DFT results

MnCo7 [Fm-3m]
functional: RPA@PBEsol
remark: doubtful: it includes the strain energy of another functional's geometry
formation enthalpy: 0.00 eV/atom

Pb$_{3}$SnSe$_{4}$ [Cmmm]
functional: TM
formation enthalpy: -0.53 eV/atom

ZrSn$_{3}$S$_{4}$Se$_{4}$ [P3m1]
functional: DFT (LDA)
remark: doubtful: it includes the strain energy of another functional's geometry
formation enthalpy: -0.69 eV/atom

TaCuSi2 [P4/nmm]
functional: DFT-r2SCAN
formation enthalpy: -0.36 eV/atom

Ag8Ge [I4/mmm]
functional: SevenNet-0 (machine-learned potential)
formation enthalpy: 0.04 eV/atom

InGa$_{3}$P$_{3}$Sb [R3m]
functional: DFT-HSE06
remark: doubtful: it includes the strain energy of another functional's geometry
formation enthalpy: -0.29 eV/atom

CuPS [Pnma]
functional: DFT-PBEsol
formation enthalpy: -0.27 eV/atom

Cu3BiSe4 [I-42m]
functional: DFT-PBEsol
formation enthalpy: -0.15 eV/atom

CsNO$_{2}$ (caesium nitrite) [Imm2]
functional: r2SCAN+D3(BJ)
formation enthalpy: -1.00 eV/atom
experiment: CsNO2 (Pm-3m): formation enthalpy -85 kcal/mol, or -0.921 eV/atom (298 K)

Ni$_{9}$CuAg$_{2}$ [C2/m]
functional: DFT-PBEsol
remark: doubtful: it relaxed to a cell whose proportions differ from the given one's by over 8%
formation enthalpy: 0.15 eV/atom

HfRuIrAl [F-43m]
functional: SCAN
remark: doubtful: it includes the strain energy of another functional's geometry
formation enthalpy: -1.17 eV/atom

Ir3Se8 [R-3]
functional: PET-OMAD-S (machine-learned potential)
formation enthalpy: -0.34 eV/atom